First-principles data

GeSiC2 in R3m, (11-20) surface, 9.5 Å film by DFT-PBEsol → surface formation energy 2.00 J m⁻²
rocksalt niobium(IV) carbide(001), t_film = 13.4 Å by DFT-PBE → surface formation energy 1.36 J m⁻² [expt.: NbC (Fm-3m): mean surface energy 2.35 J/m²]
barium zinc oxysulfide(100) in Cmcm, #63, t_film = 9.8 Å by revTPSS (remark: doubtful: it includes the strain energy of another functional's geometry) → surface formation energy 0.76 J m⁻²
ZrP2 in Pnma, (010) surface, 3.5 Å film by BLYP (remark: doubtful: it includes the strain energy of another functional's geometry) → surface formation energy 0.60 J m⁻²
praseodymium oxyselenide(11-20) in P-3m1, #164, t_film = 3.9 Å by CHGNet 0.3.0 (machine-learned potential) → surface formation energy 0.71 J m⁻²
Ce2NiSi3(11-20) in P-6m2, #187, t_film = 6.0 Å by MACE-MPA-0 (machine-learned potential) → surface formation energy 1.27 J m⁻²
Hg2ZnS2Se(11-20) in P3m1, #156, t_film = 6.2 Å by DFT (LDA) (remark: doubtful: it includes the strain energy of another functional's geometry) → surface formation energy 0.41 J m⁻²
In2Al3P4As in R3m, (11-20) surface, 4.0 Å film by DFT (r2SCAN) (remark: doubtful: it includes the strain energy of another functional's geometry) → surface formation energy 0.67 J m⁻²